{"formula": "single Si atom adsorbed on clean GaAs(110)", "xc": "HSE06//r2SCAN+rVV10", "remark": "the same calculation in r2SCAN+rVV10 missed its lab check on barriers; the adatom is metastable, as it's lower once it enters or rearranges the surface", "hopping diffusion barrier in the easiest direction [eV]": 0.512, "hopping diffusion barrier in the second easiest direction [eV]": 1.012}
{"formula": "amorphous In-Zn oxide (In:Zn = 1:2)", "case": "Zn atom (neighbours O at 1.91, 1.95, 1.96 and 2.07 Å; nearest metal Zn at 2.78 Å), defect-free, quenched sample 4", "xc": "r2SCAN", "remark": "not checked against measurements; a learned potential made the glass", "initial-state Zn 1s binding-energy shift (relative to its element's mean in the defect-free film) [eV]": -0.04}
{"formula": "niobium diboride", "sg": "No. 191", "case": "point defect Moᵢ", "xc": "optB86b-vdW on r2SCAN geometries", "remark": "not checked against measurements; it pushes an atom of B off its site", "solution energy (against bulk Mo) [eV]": 9.50}
{"formula": "reaction Cu(CH₃CH(CH₂)CH₃)* → Cu* + CH₃CH(CH₂)CH₃* on Al/Cu-terminated θ-CuAl₂(101)", "xc": "rev-vdW-DF2", "remark": "this method missed its lab check; a bond is so stretched that an adsorbate may be little more than its pieces; the surface itself rearranges; only an estimate, as no saddle converged; the top lies below the separated reactants or products", "activation barrier from the adsorbed reactant [eV]": -0.01}
{"formula": "amorphous In-Ga-Zn oxide (In:Ga:Zn = 2:3:1)", "case": "O atom (of a hydroxyl; neighbours Ga at 1.88 Å (which has 4 O), In at 2.15 Å (6 O); H at 0.988 Å; 0.99 Å from the defect) at interstitial H (charge +1; as a hydroxyl; nearest metals Ga at 2.4 Å, In at 2.5 Å, Ga at 2.5 Å, Ga at 2.8 Å and Ga at 3.0 Å), 1 eV broadening, energy scale calibrated to ZnO's measured peak", "xc": "r2SCAN with a full core hole", "remark": "such values missed their lab check; a learned potential made the glass; includes a lasting rearrangement of the glass", "onset of the O K-edge absorption (where the cross-section reaches 0.25 Mb) [eV]": 533.77, "centroid of the O K-edge absorption (over 528 to 548 eV) [eV]": 539.46, "peak energy of the O K-edge absorption (1st of 2 peaks) [eV]": 535.5, "peak energy of the O K-edge absorption (2nd of 2 peaks) [eV]": 538.2}
{"formula": "oxidative addition IrCl₃(g) + HI(g) → IrHCl₃I(g)", "xc": "ωB97M-V//ωB97X-D3(BJ)", "remark": "this method missed its lab check on activation energies; strong spin-orbit coupling is left out", "activation enthalpy at 298 K (from separated reactants, triplet path) [kJ/mol]": -33.9}
{"formula": "splitting of surface-bound CH₃CH₂I into surface-bound CH₂CH₂I and one hydrogen adatom on rhodium (111) precovered with methylcyclopentadienyl at an areal density of 1.9 nm⁻²", "case": "1.57 nm² surface supercell", "xc": "harmonic transition-state theory on optB88-vdW//rev-vdW-DF2", "remark": "the same calculation in rev-vdW-DF2 missed its lab check on clean surfaces' barriers; only an estimate, as no saddle converged; may be too fast, as any rise to the separated fragments isn't counted; a reactant or product has no intact minimum; further bonds break past the saddle", "log10 of the forward rate constant in s⁻¹ (200 °C)": 2.8, "log10 of the forward rate constant in s⁻¹ (300 °C)": 4.5, "log10 of the forward rate constant in s⁻¹ (400 °C)": 5.7}
{"formula": "oxygen interstitial in the subsurface region of W(110)", "case": "O coverage 10.5 atoms/nm² (6 per cell), most weakly bound atom at its most stable subsurface site within 2.15 Å of the surface, the rest staying adsorbed", "xc": "rev-vdW-DF2", "height of O above the clean surface's top atoms [Å]": -0.38, "distance from O to the nearest W [Å]": 1.98, "distance from O to the nearest O [Å]": 2.33, "distance from O to the nearest other O of the layer [Å]": 2.33, "Bader charge of O [e]": -1.20}
{"formula": "amorphous Ga-Zn-O with Ga:Zn = 5:1", "case": "Ga atom (bonded to 5 O at 1.86 to 2.06 Å), sample 5, generated by quenching, no defect introduced", "xc": "r2SCAN", "remark": "such values missed their lab check; a learned potential made the glass", "quadrupole coupling C_Q of ⁷¹Ga [MHz]": -8.0, "field-gradient asymmetry η": 0.28}
{"formula": "monoclinic hafnium(IV) oxide", "sg": "No. 14", "case": "La_Hf–Zr_Hf complex, charge +2, spin 3/2, about C1 symmetry, nucleus: O with 2 Hf at 2.05 to 2.11 Å, 1 O at 2.10 Å and 1 La at 2.34 Å, 6.03 Å from the atom with the most spin", "xc": "PBEsol on HSE06 geometries", "isotropic ¹⁷O hyperfine coupling a [MHz]": -12.0, "axial ¹⁷O hyperfine coupling b (A∥ = a + 2b) [MHz]": -22.5, "quadrupole coupling eQVzz/h of ¹⁷O [MHz]": -6.35, "net spin on the atom (in its Voronoi cell) [electrons]": 0.419}
{"formula": "polar Pca2₁ phase of ZrO₂ with 6.25 cat.% Eu and compensating vacancies on 1.56% of O sites", "case": "zero stress, single Zr₃₀Eu₂O₆₃ SQS cell, homogeneous polarization switching with polar and spacer layers interchanged", "xc": "PBEsol", "remark": "the same calculation in r2SCAN+rVV10 missed its lab check; real films switch at far lower fields", "intrinsic coercive field from the path's steepest slope (forward) [MV/cm]": 4.8, "intrinsic coercive field from the path's steepest slope (backward) [MV/cm]": 4.8}
{"formula": "wurtzite aluminium nitride", "sg": "No. 186", "case": "Zr_Al–Nᵢ complex, charge +1, spin 1/2, about C1 symmetry, nucleus: Zr with 6 N at 2.03 to 2.66 Å, part of the defect, 2.06 Å from the atom with the most spin", "xc": "r2SCAN on HSE06 geometries", "remark": "the isotropic part lacks core polarization; in a test radical the isotropic part was over 25% off the all-electron value", "axial ⁹¹Zr hyperfine coupling b (A∥ = a + 2b) [MHz]": -2.60}
{"formula": "a shorted capacitor of wurtzite Al0.67Sc0.33N (0001) between Ti-ended TiN(111) electrodes", "case": "8 cation planes thick, ordered alloy with zigzag chains of the rarer cation, rock-salt TiN strained to fit the film, single domain, with 1/3 F added for each outermost cation at its top interface, polarized toward the top interface, at the interface that the polarization points away from", "xc": "r2SCAN+rVV10", "remark": "not checked against measurements; the electrode is strained by up to 5.6%", "distance from the film's outermost cations to the electrode's first plane [Å]": 2.46, "buckling of the electrode's first plane [Å]": 0.08, "Bader charge of the nearer half of the electrode [e/nm²]": 5.77, "mean Bader charge of the film's outermost N [e]": -2.18, "greatest height of the film's N beyond its outermost cations [Å]": 0.85}
{"formula": "unsupported (010) nanosheet comprising 6 cationic layers of orthorhombic Pca21-ZrO₂", "case": "polar axis ∥ c, double-sided HCl adsorption at 1 per 27 Å² per face", "xc": "r2SCAN+rVV10", "remark": "not checked against measurements; the bare film is only metastable", "energy change from the bare film (per HCl taken up, negative if favorable) [eV]": -2.195}
{"formula": "wurtzite GaN with 25% Sr and 25% Ti on the cation sublattice", "case": "zero stress, one Ga₂₄Sr₁₂Ti₁₂N₄₈ special quasirandom structure (SQS)", "xc": "r2SCAN", "remark": "the same calculation in r2SCAN+rVV10 missed its lab check", "optical permittivity perpendicular to c": 6.29, "optical permittivity along c": 6.26}
{"formula": "GaN(10-10), with one F on each top Ga and one H on each top N", "case": "recoil ejection of GaF from the surface, kick along the outward normal to the group GaF as a whole, which has 3 Ga-N bonds to the surface and whose Ga lies 1.60 Å below the highest atom, 0.99 nm² cell at 0 K, one trajectory after a recoil of 11.17 eV", "xc": "r2SCAN molecular dynamics", "gain in potential energy (at 155.8 fs) [eV]": 8.30}